DFT results

amorphous form of InGaZnO4, In atom (bonded to 6 O at 2.02 to 2.38 Å), quenched sample no. 6, free of defects
functional: LAK on r2SCAN geometries
remark: such values missed their lab check, which had only other elements; a learned potential made the glass
C_Q(¹¹⁵In): -308 MHz

cyclo[C(C)CHCHCHCH]_ads → cyclo[C(C)CCHCHCH]_ads + H_ads at the iridium (111) surface
functional: RPBE//rev-vdW-DF2
forward activation barrier from the adsorbed reactant: 0.84 eV

Co(tmeda)Cl adsorbed on Si-terminated CoSi2(111), tmeda: tetramethylethylenediamine
functional: rev-vdW-DF2
remark: this method missed its lab check; some starts fell apart, so it may be short-lived
formation energy relative to Co(s), CH4(g), NH3(g), HCl(g) and H2(g): 3.16 eV

reaction Ti(N(CH3)2)2Cl* + AlH(CH3)2Cl* → Ti(N(CH3)2)2(CH3)Cl* + AlH(CH3)Cl* on Al-terminated γ-TiAl(110)
functional: harmonic transition-state theory on optB88-vdW//rev-vdW-DF2
remark: the same calculation in rev-vdW-DF2 missed its lab check on barriers; a lower path, on which other bonds change too, may exist; the barrier may be far too high, as the path may not begin at the reactant's lowest pose
log10 of the backward rate constant in site⁻¹ s⁻¹ at 300 °C and unit coverages: 1.5

H transfer from EtCp* to the Ru(10-15) surface to form cyclo[C(CH2CH3)CCHCHCH]* and H*
functional: r2SCAN+rVV10//rev-vdW-DF2
remark: not checked against measurements
ΔEr (each adsorbed species calculated separately): -0.42 eV

two-atom system of uncharged Be and O in free space, lowest state identified, spin-unrestricted SCF
functional: scalar-relativistic r2SCAN
difference between the numbers of majority- and minority-spin electrons at 1.2 Å: 0.00

amorphous 1:3:6 indium-gallium-zinc oxide, In atom (bonded to 5 O; 3.33 Å from the defect) (the lower in coupling of 2 such) at an O vacancy holding one H (charge -1; as H on metal; the missing O was bonded to 2 In, 1 Ga and 1 Zn; nearest metals In at 2.0 Å, Zn at 2.0 Å, Ga at 2.5 Å, In at 2.6 Å and Zn at 3.1 Å)
functional: r²SCAN
remark: such values missed their lab check, which had only other elements; a learned potential made the glass; the structure isn't a minimum in HSE06; metals trap two of the electrons, and in HSE06 such forms are almost never as stable as charge +1; includes a lasting rearrangement of the glass; the sign means little, as η is near 1
C_Q(¹¹⁵In): -209 MHz
electric field gradient asymmetry parameter: 0.92

SiHF(a) → SiH(a) + F(a) on CoSi(100)-Co/Si
functional: rev-vdW-DF2
remark: not checked against measurements
ΔEr (each adsorbed species calculated separately): 0.33 eV

β-phase Si3N4 (0001) surface with areal densities of 6.0 NH2/nm² and 6.0 NH/nm², band of the N-H stretch of weakly hydrogen-bonded NH bonded to two Si (one mode per cell) at the reacting site before the step N-H* + SiMe3Cl → N-SiMe2Cl* + CH4, supercell cross-section 1.5 nm²
functional: GGA-PBEsol
remark: not checked against measurements; rough, from few k-points
IR band intensity per simulation cell (sum over both field directions parallel to the surface): 420 km/mol

cristobalite-like germanium diselenide [I-42d, no. 122], nitrogen atom occupying a selenium lattice site
functional: HSE
shortest N–Ge bond length, q = +1: 1.87 Å
N displacement from the ideal lattice site, charge state +1: 1.01 Å
shortest N–Ge bond length, q = 0: 1.85 Å
N displacement from the ideal lattice site, charge state 0: 0.68 Å
shortest N–Ge bond length, q = -1: 1.78 Å
N displacement from the ideal lattice site, charge state -1: 0.48 Å

cubic gallium arsenide, yttrium atom occupying a gallium lattice site next to a gallium-site vacancy, lowest-energy structure on the migration pathway
functional: HSE
remark: the same calculation in r2SCAN missed its lab check
algebraically smallest eigenvalue of Pij, the elastic dipole tensor, in the -3 charge state with EF at the valence-band edge (positive if the crystal expands): -5.0 eV
middle of the three eigenvalues of the elastic dipole P, charge state q = -3, Fermi level pinned at the VBM, P > 0 for expansion: 2.9 eV
highest principal component of the elastic dipole tensor, P_max (charge state -3, Fermi level at the valence band maximum, positive for expansion of the host): 3.6 eV

gas-phase ligand exchange Ru(C2H5)Cp(CO)2 + AlCl3 → Ru(C2H5)Cl(CO)2 + AlCpCl2
functional: ωB97X-D3(BJ)
Ru-Cl distance (new bond, first product): 2.32 Å
Mayer bond order of the new Ru-Cl bond in the first product: 0.84
Hirshfeld charge of Ru in the first product: 0.35 e
r_Al–C (new bond in product 2): 2.19 Å
Mayer bond index for the Al-C bond formed in the second product: 2.18
Hirshfeld charge at the Al center of the second product: 0.46 e

monoclinic hafnium oxide [P21/c, no. 14], vanadium atom occupying a hafnium lattice site, total magnetic moment 0 μB for q = +1 and 1 μB for q = 0
functional: r²SCAN
remark: such values missed their lab check
Franck–Condon shift dFC in charge state +1, from the geometry of charge state 0: 0.84 eV
Huang–Rhys S of the final charge state +1 after a vertical transition at the geometry of charge state 0: 20
effective phonon energy at charge +1, +1/0 configuration coordinate: 34 meV
Franck–Condon shift dFC in charge state 0, from the geometry of charge state +1: 0.96 eV
Huang–Rhys S of the final charge state 0 after a vertical transition at the geometry of charge state +1: 23
effective phonon energy at charge 0, +1/0 configuration coordinate: 35 meV

initially bare Cu(111), after adsorbing 9.1 S per nm², 0.66 nm² cell
functional: RPBE//r2SCAN+rVV10
remark: a rebuilt layer, which a real surface needn't reach; r2SCAN+rVV10 missed its lab check on level shifts
E_vac − EF: 5.23 eV
work function shift with respect to the unmodified surface: 0.57 eV

titanium nitride [Fm-3m, no. 225], randomly distributed substitutional Si on Ti sites, 5.8 defects per 100 lattice sites, i.e. 12% of the Ti sublattice
functional: r2SCAN on PBEsol geometries
approximate relative contribution of titanium to the PDOS at EF: 88 %
approximate relative contribution of nitrogen to the PDOS at EF: 10 %
approximate relative contribution of silicon to the PDOS at EF: 2 %

brookite TiO2 with 4 Al for Ti and 2 O vacancies in 16 formula units, lowest-energy config. found, stress = 0, SG P-1
functional: r2SCAN+rVV10
remark: not checked against measurements; the brookite cell's phonons weren't tested
average Ti bond length: 1.919 Å
ECN of Ti: 5.3
average Al bond length: 1.822 Å
ECN of Al: 4.9

nickel disilicide [Fm-3m, no. 225], antisite silicon on the nickel sublattice
functional: r²SCAN
ΔV_rel, 96-site supercell: 9.7 Å³
Q_Bader(Si), antisite: 0.20 e

diffusion of Ge through the fcc Au lattice
functional: GGA-PBEsol
remark: the same calculation in r2SCAN missed its lab check
Em of the substitutional Ge–Au vacancy pair: 0.53 eV

a-In-Zn-O (cation ratio In:Zn = 1:3), O atom (bonded to 2 In and 2 Zn; 3.08 Å from the defect) at interstitial H (charge +1; as a hydroxyl; nearest metals Zn at 2.4 Å, Zn at 2.5 Å, Zn at 2.6 Å, In at 2.7 Å and Zn at 2.8 Å)
functional: r²SCAN
remark: not checked against measurements; a learned potential made the glass; includes a lasting rearrangement of the glass; without the cell's charged background, about 0.2 eV higher per unit of positive charge; with the core hole its sign may differ
initial-state O 1s binding energy relative to the average for oxygen in the defect-free film: 0.22 eV
initial-state O 1s core-level binding energy shift relative to the same atom in the defect-free structure: 0.01 eV

the gas-phase dissociative ionization e⁻ + SiCl(OSiH3) → Si(OSiH3) + Cl⁺ + 2 e⁻
functional: ωB97M-V//ωB97X-D3(BJ)
remark: not checked against measurements
thermodynamic threshold (T = 0 K): 17.75 eV

clean Ta(110) surface, surface Ta atom (bonded to H and 10 Ta, and to O of the adsorbate; level with the adsorbate-free surface's top heavy atom) beside reacted EtOH (split into C2H5O (on Ta) and H (on Ta)), surface coverage 0.81 nm⁻²
functional: RPBE ΔSCF on r2SCAN+rVV10 geometries
remark: other products may be lower
tantalum 4f7/2 electron binding energy below the Fermi level after calibration against a single experimental peak: 22.19 eV
Ta 4f7/2 binding energy shift relative to the substrate peak: 0.62 eV

gaseous SbF3
functional: PBE0-D3(BJ)
dipole moment of the molecule, μ: 3.68 D
HOMO level: -9.79 eV
calculated HOMO–LUMO gap: 8.09 eV
ZPE: 15.5 kJ/mol
S°(298 K): 303 J/(mol K)
harmonic frequency of the strongest IR band: 641 1/cm

Ni2Al3 [P-3m1, no. 164], carbon interstitial migration
functional: r²SCAN
remark: not checked against measurements
activation barrier for 3D migration neglecting zero-point vibrational energy: 0.91 eV
activation barrier for 3D migration including zero-point vibrational energy: 0.88 eV

SiH4 on hydroxylated monoclinic ZrO2(001) with 7.5 bridging OH per nm², non-dissociative adsorption, θ = 0.93 nm⁻²
functional: r2SCAN+rVV10
remark: not checked against measurements
adsorption energy E_ads (negative = exothermic): -0.33 eV